Relaxed structures from a DFT study of La on Al's site next to Zr on Al's site in Al2O3 (R-3c)

They can include metastable forms, forms that only their symmetry keeps from distorting, and reference structures, such as a clean host or a free molecule. Many lattices were held, and may come from another functional. Learned potentials proposed many of the starting structures, and made any amorphous part.

A supercell with the defect (74 Al, 1 La, 114 O and 1 Zr atoms, charge -1, net moment 2 μB), relaxed in HSE06:
190
Lattice="4.7596 10.9917 -4.3321 7.1393 -9.6178 -4.3321 -11.8989 -1.374 -4.3321" pbc="T T T"
Al -0.005 -0.001 -11.087
Al -0.009 -2.742 -10.591
Al -2.365 1.399 -10.622
Al 2.383 1.358 -10.591
O -3.296 0.053 -9.863
O -3.098 -5.404 -9.784
O -0.906 -4.153 -9.79
O 1.645 -2.854 -9.758
O -0.718 -1.235 -9.79
O 1.471 -0.007 -9.758
O 6.231 -0.001 -9.756
O -0.698 1.291 -9.81
O -3.111 2.873 -9.767
O -3.104 -2.858 -9.735
O 4.037 -1.254 -9.742
O 4.037 1.257 -9.746
O 1.662 2.81 -9.727
O -0.935 4.095 -9.741
O -3.141 5.367 -9.744
Al -4.731 -5.539 -8.899
Al 0.014 -5.501 -8.914
Al 2.393 -1.375 -8.911
Al 7.137 -1.38 -8.892
Al -2.365 -1.291 -8.907
Al -0.004 2.735 -8.909
Al 4.768 2.741 -8.908
Al -4.759 2.794 -8.913
Al -2.448 6.845 -8.887
Al 0.03 0.016 -8.452
Al -4.806 0.102 -8.505
Al -4.763 -8.279 -8.425
Al -2.318 -4.129 -8.439
Al 2.395 -4.121 -8.433
Al 4.765 0.002 -8.42
Al 9.522 0.001 -8.425
Al 2.37 4.05 -8.417
Al -2.384 4.131 -8.424
Al -4.773 8.254 -8.424
O -3.82 -1.146 -7.817
O -1.487 -2.673 -7.724
O -6.649 -2.567 -7.67
O -1.597 0.037 -7.704
O -3.83 -9.643 -7.6
O -6.421 -8.356 -7.604
O -1.66 -8.363 -7.573
O -4.04 -6.864 -7.558
O 0.734 -6.759 -7.578
O -6.213 -5.506 -7.581
O -1.425 -5.522 -7.581
O 3.309 -5.48 -7.569
O -3.9 -4.501 -7.613
O 0.762 -4.262 -7.594
O 5.501 -4.229 -7.566
O 3.13 -2.638 -7.609
O 7.872 -2.63 -7.57
O 0.974 -1.369 -7.612
O 5.692 -1.371 -7.584
O 10.437 -1.373 -7.587
O -6.426 -0.073 -7.591
O 3.125 -0.103 -7.588
O 7.872 -0.114 -7.599
O 0.747 1.486 -7.58
O 5.497 1.495 -7.598
O 10.258 1.494 -7.624
O -4.052 1.571 -7.626
O 3.314 2.731 -7.574
O -6.231 2.774 -7.581
O -1.448 2.774 -7.592
O 8.059 2.758 -7.626
O -4.047 4.049 -7.602
O 0.728 3.985 -7.559
O 5.486 4.014 -7.581
O -6.417 5.616 -7.592
O -3.856 6.879 -7.579
O -6.417 8.13 -7.594
O -4.024 9.727 -7.578
O 3.115 5.549 -7.548
O -1.685 5.581 -7.522
O -1.675 8.112 -7.534
O 0.906 6.793 -7.403
Zr -4.71 -2.755 -6.825
Al 0.089 -2.768 -6.786
Al -2.4 1.43 -6.801
Al 7.16 1.382 -6.776
Al -7.143 -6.867 -6.742
Al -2.387 -6.887 -6.735
Al 2.376 -6.85 -6.726
Al 9.518 -2.754 -6.733
Al 4.764 -2.735 -6.739
Al -7.143 1.398 -6.734
Al 2.393 1.364 -6.735
Al -0.028 5.442 -6.684
Al -4.772 5.51 -6.741
Al 4.766 5.488 -6.724
Al -2.382 9.621 -6.729
Al -0.001 -5.509 -6.266
Al 4.769 -5.496 -6.258
Al 2.386 -1.383 -6.268
Al -7.176 -1.348 -6.266
Al -9.528 2.742 -6.26
Al 0.001 2.727 -6.258
Al -4.753 2.77 -6.26
Al 4.763 2.758 -6.268
Al 7.13 6.877 -6.265
Al 2.383 -9.601 -6.246
Al -4.76 -5.549 -6.223
Al 7.148 -1.356 -6.243
Al 2.347 6.845 -6.198
Al -2.378 6.87 -6.237
La -2.447 -1.441 -5.871
O 1.573 -2.84 -5.452
O 4.019 -1.488 -5.468
O 6.374 0.146 -5.47
O 4.035 -9.736 -5.435
O 1.65 -8.129 -5.401
O 6.4 -8.148 -5.441
O -0.911 -6.889 -5.412
O 3.84 -6.859 -5.421
O -3.098 -5.721 -5.375
O 1.651 -5.623 -5.413
O 6.416 -5.625 -5.417
O -0.725 -4.015 -5.418
O 4.067 -4.019 -5.41
O -8.086 -2.742 -5.408
O 6.238 -2.734 -5.385
O -10.256 -1.483 -5.395
O -0.301 -1.507 -5.391
O -7.891 0.133 -5.409
O 1.704 0.138 -5.416
O -3.344 0.492 -5.395
O -10.448 1.357 -5.424
O -5.745 1.433 -5.403
O -0.941 1.355 -5.426
O 3.844 1.401 -5.42
O -7.893 2.647 -5.41
O 1.649 2.636 -5.405
O 6.405 2.683 -5.442
O -3.091 2.781 -5.445
O -5.486 4.247 -5.424
O -0.713 4.22 -5.391
O 4.032 4.233 -5.413
O -3.312 5.527 -5.402
O 1.461 5.47 -5.354
O 6.203 5.51 -5.423
O -0.745 6.743 -5.367
O 4.02 6.76 -5.417
O 1.654 8.359 -5.407
O 6.405 8.352 -5.412
O 3.832 9.614 -5.429
O -5.609 -4.159 -5.322
O -5.59 -1.43 -5.309
O -3.469 -3.21 -5.159
Al 4.75 -8.244 -4.592
Al 2.424 -4.159 -4.578
Al -9.526 -0.001 -4.571
Al 0.075 0.037 -4.555
Al 4.724 0.012 -4.607
Al 2.387 4.115 -4.558
Al -2.37 4.174 -4.569
Al 4.759 8.243 -4.574
Al -2.319 -4.292 -4.476
Al -4.872 0.063 -4.53
Al 2.373 -6.874 -4.097
Al 0.089 -2.755 -4.088
Al 4.748 -2.752 -4.1
Al -7.176 1.399 -4.088
Al -2.427 1.446 -4.106
Al 2.383 1.402 -4.09
Al 0.018 5.495 -4.061
Al 4.749 5.503 -4.085
Al -4.799 -2.885 -3.992
O 3.109 -5.391 -3.258
O -1.626 -2.863 -3.278
O -4.011 -1.28 -3.302
O -1.487 -0.031 -3.333
O 0.716 1.267 -3.255
O 3.106 5.384 -3.259
O 0.929 -4.141 -3.246
O 3.101 -2.874 -3.245
O 0.758 -1.257 -3.195
O -6.238 0.033 -3.212
O 3.235 0.059 -3.228
O -4.053 1.287 -3.193
O -1.652 2.87 -3.245
O 3.106 2.876 -3.247
O 0.918 4.107 -3.235
Al -2.377 -1.39 -2.405
Al 2.399 -1.366 -2.398
Al -0.005 2.744 -2.401
Al 0.013 -0.017 -1.923
